| formula | space group | case | functional | remark | quadrupole coupling eQVzz/h of ¹⁷O [MHz] | net spin on the atom (in its Voronoi cell) [electrons] |
|---|---|---|---|---|---|---|
| alpha-quartz SiO2 | P3221 | Ga on Si's site next to Zr on Si's site, charge 0, spin 1/2, about C1 symmetry, nucleus: O with 1 Ga at 1.93 Å and 1 Zr at 2.05 Å, with the most spin | r2SCAN on HSE06 geometries | HSE06, which gave the structure, may spread the hole too far | -12.1 | 0.721 |